Calculated properties

Task: estimate the LAK on r²SCAN geometries result for an O atom (bonded to 4 In; 3.22 Å from the defect) at an O vacancy with one H 2.6 Å away (charge -1; as H on metal; the missing O was bonded to 1 In, 1 Ga and 2 Zn; the metals nearest to the vacant site are Ga at 1.6 Å, In at 1.7 Å, Zn at 2.2 Å, Zn at 2.3 Å and Zn at 3.6 Å) in a-In–Ga–Zn–O with cation ratio In:Ga:Zn = 2:1:1 (remark: such values missed their lab check; a learned potential made the glass; metals trap two of the electrons, and in HSE06 such forms are almost never as stable as charge +1).
Answer: NQCC C_Q for ¹⁷O 1.81 MHz

Task: estimate the r²SCAN + transition-state theory with r²SCAN vibrations result for Al_Ir-V_Ir pair in Al₃Ir (#194) (remark: this method missed its lab check on diffusion in compounds; its lowest form is Al vacancy plus 2 × Al on Ir's site; a lower path may exist; may depend on the cell's size; may not be converged with the cell's size; the crystal distorts easily, so it may depend on the cell; an unusually large prefactor, for which the harmonic approximation is untested).
Answer: log10 of the defect diffusion coefficient along the c axis in cm²/s at 300 °C -34.7

Q: What does r²SCAN+rVV10 give for the etch step (*O)SiF3 + H2O(g) → *OH + SiF3(OH)(g) (H2O breaking the last Si-O back bond; once the site has reacted with 2 HF) on amorphous SiO2 with 4.1 F per nm² (at the Si that starts bonded to F at 1.56, F at 1.57, F at 1.57 and O at 1.60 Å, whose 1.60 Å bond breaks, 1.45 nm² cell) (remark: this method missed its lab check on barriers; one patch of a glass that a learned potential made; one site of one small amorphous model; the surface is metastable, as it has a lower form)?
A: The activation energy from the adsorbed state is 1.14 eV, the ΔE_TS vs. isolated reactants is 0.55 eV and the energy barrier for the back reaction from the adsorbed product complex is 0.84 eV.

Task: estimate the r²SCAN on HSE06 geometries result for Zn on Ti's site in tetragonal SrTiO3 (I4/mcm) (charge -1, spin 1/2, about C1 symmetry, nucleus: Ti with 6 O at 1.86 to 2.04 Å, 1.96 Å from the atom with the most spin) (remark: this charge is never the stable one; some of the distortion may be the host's own).
Answer: e²qQ/h of ⁴⁷Ti 22.2 MHz and N↑ − N↓ in the atom's Voronoi cell -0.029 electrons

Task: estimate the r²SCAN-D4/SMD//B3LYP-D4 with 12 explicit outer waters result for the aqueous-phase ligand substitution step [Cd(C₃H₄N₂)(H₂O)₅]²⁺ + C₃H₄N₂ ⇄ [Cd(C₃H₄N₂)₂(H₂O)₄]²⁺ + H₂O (ligand, in any protonation state: imidazole) (remark: the same calculation in ωB97M-V/SMD missed its lab check; the method's mean absolute error on like measurements is 2.9 log units).
Answer: log10 of the stability constant at 25 °C 0.2

Q: What does PBEsol on r²SCAN+rVV10 geometries give for a rocksalt MgO/CaO (111) superlattice (alternating slabs of 2 and 2 cation planes, no applied stress, R3̄m, pseudocubic basis (a ≤ b ≤ c)) (remark: not checked against measurements)?
A: The mean O Born charge Z* parallel to a is -2.20 e, the mean oxygen dynamical effective charge along the b axis is -2.20 e and the average c-axis Born charge of oxygen is -2.20 e.

Task: estimate the r2SCAN result for Ti occupying Si sites at the coincidence-lattice interface of tetragonal WSi₂(110) against N-terminated TiN(111) (solute replacing the most open Si atom, one per 0.71 nm², 4:9 surface-cell coincidence, 0.2° rotation, strain on TiN 1.2% and 0.4%) (remark: not checked against measurements; an idealized interface, with no sites tried inside the TiN; the solute relaxes over 1 Å off that site).
Answer: energy change on moving the solute from a substitutional site in bulk WSi₂ to the segregation site -1.99 eV

Task: estimate the r2SCAN result for interstitial O near the interface of amorphous ZrO2 on amorphous Al2O3 (4.4 Å into the amorphous ZrO2 from interface 2, bonded to 2 O + 1 Zr at charge +2, bonded to 3 Zr at charge -2) (remark: one site in one model; includes a wider rearrangement of the stack; the defect moves or rebonds away from this site; its depth differs with its charge; the same calculation in HSE06 missed its lab check).
Answer: defect level (0/-2) above E_V of a-ZrO₂ 1.03 eV

Task: estimate the PBEsol on r²SCAN+rVV10 geometries result for an M-phase (P21/c) ZrO₂ (1̄11) film with 6 layers of metal ions and vacuum on both sides (clean surfaces, 2 In substituting for Zr and 1 O vacancy per 44 Å² cell, dopants in the central layers) (remark: not checked against measurements).
Answer: solution energy per indium atom from bixbyite In₂O₃, releasing monoclinic ZrO₂ 0.996 eV per In and absolute change in vacuum-level offset upon doping 0.12 eV

Q: What does HISS give for a Ti atom occupying a Zn lattice site (Ti_Zn) in sphalerite (ZnS) (net magnetization 0 μB (q = +2), 1 μB (q = +1)) (remark: such values missed their lab check)?
A: The vertical optical emission energy, conduction band to defect, charge +2 before capture is 2.85 eV and the vertical photoionisation energy for hole release from charge state +2 is 1.07 eV.

Task: estimate the r2SCAN result for interstitial H in non-crystalline In-Si oxide of metal ratio In:Si = 14:1 (structure 6, 152 atoms per cell) (remark: a learned potential made the glass; not checked against measurements; the RPA puts such levels lower in energy).
Answer: depth of the (+1/-1) level below the conduction band edge with each charge state at its most stable site and only the hydride counted at -1 -1.59 eV

Task: estimate the r²SCAN-D4/SMD//B3LYP-D4 with 12 explicit outer waters result for the acid dissociation [Pt(CH₃N₅)(OH)(H₂O)₂]⁺ ⇌ [Pt(CH₂N₅)(OH)(H₂O)₂] + H⁺ in water (ligand, in any protonation state: 5-aminotetrazolate) (remark: the same calculation in ωB97M-V/SMD missed its lab check; the method's mean absolute error on like measurements is 2.6 log units).
Answer: acidity constant pK_a at 25 °C 2.1

Q: What does harmonic transition-state theory on r²SCAN+rVV10//rev-vdW-DF2 give for the reaction TiO(CH3CH(CH3)O)3* → Ti(CH3CH(CH3)O)3* + O* on N/Ti-terminated TiN(100) (remark: the same calculation in rev-vdW-DF2 missed its lab check on barriers)?
A: The log10 of the forward rate constant in s⁻¹ at 200 °C is -15.1, the log10 of the forward rate constant in s⁻¹ at 300 °C is -10.0 and the log10 of the forward rate constant in s⁻¹ at 400 °C is -6.4.

Task: estimate the r²SCAN+rVV10 result for one triplet O2 molecule in a-Ga₂O₃ (at one cell's bottleneck, in a ring of 5 Ga and 5 O atoms, centred 1.66 Å from the nearest atom of the undisturbed glass, closest contact O to Ga 2.28 Å) (remark: not checked against measurements; a learned potential made the glass; bonds of the glass change; the search can miss sites where the gas takes an electron or reacts; a lower path may be missing).
Answer: permeation energy barrier ΔE_perm (top of the easiest pathway through the glass, with the free gas as zero) 2.92 eV, energy barrier for diffusion along the easiest path through the glass (highest point minus lowest-energy site) 2.36 eV and zero-point contribution to the permeation barrier 0.05 eV

Q: What does DD-r²SCAN give for a vacancy–Be defect pair (V_Ga–Be_Ga) in GaAs (net spin moment: 3 μB for charge -1, 2 μB for charge -2, metastable defect configuration for charge -1) (remark: the spin is unsure; the pair isn't bound at some charges)?
A: The mass-weighted atomic displacement between the relaxed -1 and -2 charge states is 2.97 amu^½ Å and the peak atomic displacement for the -1/-2 charge-state pair is 0.19 Å.

Task: estimate the r²SCAN on HSE06 geometries result for a Sc atom occupying a La lattice site (Sc_La) in hexagonal La₂O₃ (charge +1, spin 1/2, about Cs symmetry, nucleus: La with 7 O at 2.34 to 2.80 Å, 2.8 Å from the atom with the most spin, mean of 2 alike).
Answer: N↑ − N↓ in the atom's Voronoi cell -0.006 electrons

Q: What does harmonic transition-state theory on optB88-vdW//rev-vdW-DF2 give for Al(C₂H₅)₂Cl* → Al(C₂H₅)₂* + Cl* on Al/Cu-terminated η2-CuAl(001) (axes b < c < a) (remark: the same calculation in rev-vdW-DF2 missed its lab check on barriers)?
A: The log10 of the forward rate constant in s⁻¹ at 200 °C is 6.2, the log10 of the forward rate constant in s⁻¹ at 300 °C is 7.4, the log10 of the forward rate constant in s⁻¹ at 400 °C is 8.2, the log10 of the backward rate constant in site⁻¹ s⁻¹ at 300 °C and unit coverages is 8.3 and the log10 γ at 300 °C, γ = reaction probability per gas-surface collision is 0.0.

Task: estimate the harmonic transition-state theory on rev-vdW-DF2 result for the fragmentation of adsorbed CHCHC into CHC and CH adspecies on Al-terminated Ni₂Al₃(101̄1) (remark: this method missed its lab check on barriers; a much lower path may exist).
Answer: log10 of the forward rate constant in s⁻¹ at 200 °C -1.8, log10 of the forward rate constant in s⁻¹ at 300 °C 0.8, log10 of the forward rate constant in s⁻¹ at 400 °C 2.6 and log10 of the backward rate constant in site⁻¹ s⁻¹ at 300 °C and unit coverages -2.8

Q: What does rev-vdW-DF2 with spin-orbit coupling give for 1L-GaSe on polar 1L-Al₂Se₃ (α-In₂Se₃ type) (1×1 on 1×1 supercell, polar layer strained to match, on reversing its polarization from pointing away from GaSe to pointing toward it) (remark: not checked against measurements)?
A: The change in conduction band alignment (CBM of GaSe referenced to the polar layer's CBM) is -1.675 eV and the atom-averaged electrostatic potential shift, GaSe minus polar layer is 1.642 V.

Q: What does LAK ΔSCF on r²SCAN geometries give for a Ga atom (neighbours O at 1.84, 1.85 and 1.89 Å; H at 1.53 Å; nearest metal In at 3.00 Å; 1.53 Å from the defect) at interstitial H (charge -1; as H on metal; nearest metals Ga at 1.5 Å, In at 2.3 Å, Ga at 3.4 Å, Ga at 3.7 Å and Zn at 3.8 Å) in amorphous In-Ga-Zn oxide (In:Ga:Zn = 3:2:1) (remark: not checked against measurements; a learned potential made the glass; usually not the lowest form at this charge; includes a lasting rearrangement of the glass; without the cell's charged background, about 0.2 eV higher per unit of positive charge)?
A: The Ga 2p BE shift vs. mean Ga BE of the defect-free film is 0.08 eV.

Task: estimate the PBEsol on r²SCAN+rVV10 geometries result for a free-standing (110) slab of tetragonal (P42/nmc) HfO₂ with 6 cation layers (indexed with a = 3.6 Å, b = 3.6 Å, c = 5.2 Å, coverage of 1 NH₃ per 26 Å² on each surface) (remark: not checked against measurements; it may have no barrier to the lower form; only metastable).
Answer: surface energy per unit area (mean of both faces, relative to the crystal and free NH3 at 0 K) 1.1 J/m2 and excess energy over the bulk monoclinic (P21/c) polymorph and free NH₃ molecules at 0 K 443.9 meV per cation

Task: estimate the r²SCAN+rVV10 result for a C atom (in a molecule with no bond to the surface; bonded to O and Ru; one of 3 alike) of intact adsorbed tricarbonyl(1,3-cyclohexadiene)ruthenium on hydroxylated α-Al₂O₃(0001) (15.3 bridging OH/nm²) (coverage 0.73 × 10¹⁴ cm⁻²).
Answer: r(C-O) 1.15 Å, r(C-Ru) 1.91 Å and Δz above the uppermost heavy atom of the adsorbate-free surface 3.1 Å

Task: estimate the PBEsol result for MoSi₂ (C11b structure) with Mo replaced by Si at the (112)[11̄0] STGB (solute coverage 1.22 atoms/nm²) (remark: not checked against measurements).
Answer: E_seg at the most stable site vs. the same site type in bulk MoSi₂ (negative if bound) -2.18 eV

Q: What does HSE06 on r²SCAN geometries give for rutile GeO2 (P42/mnm) with Zr on 6.25% of the Ge sites (2.2×10²¹ cm⁻³) (periodic array of neutral dopants, at the undoped r2SCAN lattice, no spin-orbit coupling) (remark: not checked against measurements)?
A: The band centre of the second-lowest Zr d impurity band in the conduction band above the VBM is 6.48 eV, the lowest energy of the second-lowest Zr d-like level lying in the conduction band, measured from the valence-band maximum is 6.39 eV, the upper edge of the second-lowest zirconium d level in the conduction band above the valence-band maximum is 6.58 eV, the filling fraction of the second-lowest-lying Zr d state in the conduction band is 0.0 % and the Zr-projected weight of the second-lowest Zr d level within the conduction band is 55 %.

Q: What does r2SCAN give for the Cl-H pair (Cl on Mo's site and interstitial H) in Mo (Im-3m) (108-site supercell, 2.89 Å apart, sharing no host neighbours, H beside 4 Mo) (remark: not checked against measurements)?
A: The binding energy of the complex (positive if association is favoured) is 0.340 eV.

Task: estimate the r2SCAN result for an In atom (bonded to 6 O; 3.41 Å from the defect) at an O vacancy with one H 3.7 Å away (charge -1; as H on metal; the missing O was bonded to 2 In and 1 Ga; the metals nearest to the vacant site are In at 2.0 Å, In at 2.0 Å, In at 3.4 Å, In at 3.4 Å and In at 3.5 Å) in amorphous In-Ga-O with In:Ga = 3:1 (remark: such values missed their lab check, which had only other elements; a learned potential made the glass; metals trap two of the electrons, and in HSE06 such forms are almost never as stable as charge +1).
Answer: ¹¹⁵In quadrupolar coupling constant C_Q 319 MHz and electric field gradient asymmetry parameter 0.35

Task: estimate the DD-PBE0 on HSE06 geometries result for Be on Si's site next to Sc on Si's site in 4H-SiC (P63mc) (4H polytype, charge -2, spin 1/2, on the hexagonal site of Si and the quasi-cubic site of Si, about Cs symmetry).
Answer: total spin population on the Be atoms 0.01 electrons, total spin population on the C atoms 0.84 electrons, total spin population on the Sc atoms 0.10 electrons and total spin population on the Si atoms 0.04 electrons

Q: What does RPBE//r²SCAN+rVV10 give for the reaction 1/2 I2(g) → I(surface) on initially unpassivated gold (100) surface with iodine adsorbed to an areal density of 11.9 atoms/nm² (1.34 nm² supercell) (remark: r2SCAN+rVV10 missed its lab check; a lower structure may exist; a rebuilt layer, which a real surface needn't reach)?
A: The average ΔE of reaction over the coverage range from zero to the present coverage is -0.33 eV and the average ΔE of reaction over the coverage range from 8.9 per nm² to the present coverage is -0.28 eV.

Q: What does optB88-vdW//rev-vdW-DF2 give for Ti(cyclo[CCHCHCHCHCH]) adsorbed on Si/Ti-terminated C54-TiSi2(131) (axes a < b < c) (remark: the same calculation in rev-vdW-DF2 missed its lab check)?
A: The formation energy, ΔE_form, using solid Ti, CH₄ gas and H₂ gas as references is 4.84 eV.

Task: estimate the harmonic transition-state theory on optB88-vdW//rev-vdW-DF2 result for HCOOH* → COOH* + H* on acac-precovered Rh(111) (1.9 acac/nm²) (1.57 nm² cell, acac: acetylacetonate) (remark: the same calculation in rev-vdW-DF2 missed its lab check on clean surfaces' barriers).
Answer: log10 of the forward rate constant in s⁻¹ at 200 °C 8.5, log10 of the forward rate constant in s⁻¹ at 300 °C 9.2, log10 of the forward rate constant in s⁻¹ at 400 °C 9.7 and log10 of the backward rate constant in site⁻¹ s⁻¹ at 300 °C and unit coverages 2.9

Task: estimate the r2SCAN result for Sr on Ga's site in ZnInGaO4 (R3m).
Answer: net atomic charge of Sr from Bader analysis, defect charge state +1 1.58 e

Task: estimate the r²SCAN on rescaled PBEsol geometries result for a free-standing 0.47 nm diameter [111] nanowire of Co (Fm-3m) (10 atoms per repeat) (remark: not checked against measurements; partly reconstructed from the ideal cut; the density wasn't fully converged).
Answer: energy per atom relative to the bulk crystal at 0 K 1.566 eV atom⁻¹ and excess energy normalized by the nominal surface area at 0 K 2.76 J/m2